Computed values

ZrTaNi₂Si₄ (P4mm, no. 99) / BLYP (remark: doubtful: it includes the strain energy of another functional's geometry) / energy of formation -0.35 eV per atom